Calculated properties

When the (001) surface of MgZnAl2As2Te2 in P-421m is calculated with r2SCAN, the surface energy is 0.5 J/m^2.

We ran r2SCAN on the (01-12) surface of LaInO3 in R-3 and found that its surface energy is 0.9 J/m^2.

We ran r2SCAN on the tetragonal SrLaAlTiO$_6$ (0 0 1) surface in P4mm (remark: may be polar) and found that its surface energy is 1.6 J/m^2.

When the monoclinic InSn$_4$Bi (1 1 2) surface in C2/m is calculated with RPBE, the surface energy is 0.2 J/m^2.

We ran r2SCAN on the orthorhombic CaPrGe$_3$ (0 1 0) surface in Cmcm and found that its surface energy is 0.5 J/m^2.

When the (10-10) surface of delta′-NbN in P63/mmc is calculated with r2SCAN, the surface energy is 2.5 J/m^2.

We ran r2SCAN+rVV10 on the orthorhombic AuO$_2$ (1 0 1) surface in Pnma and found that its surface energy is 0.5 J/m^2.

We ran r2SCAN on the hexagonal CoTe (11$\bar{2}$2) surface in P6$_3$/mmc and found that its surface energy is 0.6 J/m^2.

We ran r2SCAN on the monoclinic HfTiO$_4$ (1 1 1) surface in C2 and found that its surface energy is 1.0 J/m^2.

When the rhombohedral Ba$_4$As$_2$Br (0001) surface in R$\bar{3}$m is calculated with r2SCAN+rVV10, the surface energy is 0.3 J/m^2.

When the tetragonal MoSi (0 0 1) surface in P4/nmm is calculated with r2SCAN, the surface energy is 2.3 J/m^2.

When the cubic CuAl (1 1 1) surface in Pm$\bar{3}$m is calculated with r2SCAN, the surface energy is 1.1 J/m^2.

When the (11-23) surface of Fe3CoAlSi3 in R3 is calculated with r2SCAN, the surface energy is 2.1 J/m^2.

We ran r2SCAN on the tetragonal MnCo$_2$ (1 1 0) surface in I4/mmm and found that its surface energy is 2.5 J/m^2.

When the (111) surface of CdSnBi2 in I-42d is calculated with r2SCAN+rVV10, the surface energy is 0.5 J/m^2.

When the monoclinic LiBO$_2$ (0 0 1) surface in P2$_1$/c is calculated with r2SCAN, the surface energy is 0.3 J/m^2.

When the (10-13) surface of Ni2Ga2Ge in P63/mmc (no spin) is calculated with r2SCAN (remark: perhaps lowered by a distortion), the surface energy is 1.1 J/m^2.

When the monoclinic PbSnP$_4$N$_8$ (1 1 1) surface in Cm is calculated with r2SCAN+rVV10 (remark: may be polar), the surface energy is 1.5 J/m^2.

When the trigonal B$_3$AsP$_2$ (11$\bar{2}$1) surface in P3m1 is calculated with r2SCAN+rVV10 (remark: may be polar), the surface energy is 2.0 J/m^2.

When the trigonal Ti$_8$Al$_4$CN$_3$ (01$\bar{1}$2) surface in P$\bar{3}$m1 is calculated with r2SCAN, the surface energy is 2.1 J/m^2.

We ran r2SCAN+rVV10 on the rhombohedral ReN$_2$H (11$\bar{2}$0) surface in R3m and found that its surface energy is 3.1 J/m^2.

We ran r2SCAN on the tetragonal Ni$_4$Rh (2 3 1) surface in I4/m and found that its surface energy is 2.3 J/m^2.

When the triclinic Cu$_9$O$_{10}$ (1 $\bar{1}$ 1) surface in P$\bar{1}$ is calculated with r2SCAN+U+rVV10, the surface energy is 1.1 J/m^2.

We ran r2SCAN+rVV10 on the tetragonal MgHfN$_2$ (0 0 1) surface in I4$_1$/amd and found that its surface energy is 1.6 J/m^2.